{"compound": "zinc tungsten oxide (ZnWO₄)", "space_group": "P1", "method": "mBEEF", "remark": "doubtful: it includes the strain energy of another functional's geometry", "total energy with respect to the P2/c-ordered phase [meV per atom]": 91.62}
{"compound": "Nb2AlGa", "space_group": "Fdd2", "method": "MACE-MPA-0 (machine-learned potential)", "total energy with respect to the P2/c-ordered phase [meV per atom]": -10.78}
{"compound": "In4HgTe3", "space_group": "Pmmm", "method": "PET-OMat-S (machine-learned potential)", "total energy with respect to the P2/c-ordered phase [meV per atom]": 12.03}
{"compound": "ordered Sn₀.₇₅Ge₀.₂₅Te", "space_group": "Fmmm", "method": "TPSSh", "remark": "doubtful: it includes the strain energy of another functional's geometry", "total energy with respect to the P2/c-ordered phase [meV per atom]": 0.68}
{"compound": "indium orthotantalate (InTaO₄)", "space_group": "P2₁2₁2", "method": "RPA@r²SCAN", "total energy with respect to the P2/c-ordered phase [meV per atom]": 78.80}
{"compound": "InNbO4", "space_group": "P21212", "method": "r²SCAN+rVV10", "total energy with respect to the P2/c-ordered phase [meV per atom]": 86.38}
{"compound": "Pd₄In₃Sn₃", "space_group": "Pm", "method": "hybrid DFT (HSE06)", "remark": "doubtful: it includes the strain energy of another functional's geometry", "total energy with respect to the P2/c-ordered phase [meV per atom]": -3.893}